{"compound": "Be₂SnGeAs₄", "space_group": "No. 82", "system": "under biaxial strain of +1% in the (001) plane", "method": "hybrid DFT (HSE06)", "frequency of the lowest Γ-point optical mode (negative values denote imaginary frequencies) [cm-1]": 94.07}
{"compound": "NaLi₂ScP₂", "space_group": "No. 164", "method": "PET-OMat-S+D3(BJ) (machine-learned potential)", "frequency of the lowest Γ-point optical mode (negative values denote imaginary frequencies) [cm-1]": 140.8}
{"compound": "Rb2LiMoF6", "space_group": "Fm-3m", "system": "on the lattice of K2LiMoF6", "method": "HISS", "frequency of the lowest Γ-point optical mode (negative values denote imaginary frequencies) [cm-1]": 105.7}
{"compound": "Cd₂SnGeN₄", "space_group": "No. 82", "method": "B3LYP", "frequency of the lowest Γ-point optical mode (negative values denote imaginary frequencies) [cm-1]": 115.2}
{"compound": "Cd₇Se₅Te₂", "space_group": "No. 160", "method": "PET-OMat-S+D3(BJ) (machine-learned potential)", "frequency of the lowest Γ-point optical mode (negative values denote imaginary frequencies) [cm-1]": 14.58, "lattice thermal conductivity at 300 K, averaged over x, y and z [W m⁻¹ K⁻¹]": 2.547, "κ_lat ⊥ c at 300 K [W m⁻¹ K⁻¹]": 2.542, "κ_L,c(300 K) [W m⁻¹ K⁻¹]": 2.556, "isotropic average of the lattice thermal conductivity tensor at 300 K in the absence of isotopic disorder [W m⁻¹ K⁻¹]": 2.577}
{"compound": "AuAlSe₂O₈", "space_group": "No. 12", "method": "DFT (PBEsol)", "frequency of the lowest Γ-point optical mode (negative values denote imaginary frequencies) [cm-1]": -81.73, "average electronic part of the relative permittivity": 3.317, "directionally averaged long-wavelength refractive index": 1.821}
{"compound": "SbGeSi6", "space_group": "R3", "method": "DFT (PBEsol)", "frequency of the lowest Γ-point optical mode (negative values denote imaginary frequencies) [cm-1]": 63.88, "phonon-limited in-plane resistivity ρ_ab at 300 K [micro-ohm cm]": 79.99, "c-axis resistivity due to electron-phonon scattering at 300 K [micro-ohm cm]": 62.59, "electron-phonon coupling parameter": 0.910, "mean free path l_e of conduction electrons at 300 K [nm]": 3.274}
{"compound": "Li₅Cu₃", "space_group": "No. 123", "method": "PET-OMAD-S (machine-learned potential)", "frequency of the lowest Γ-point optical mode (negative values denote imaginary frequencies) [cm-1]": 34.28}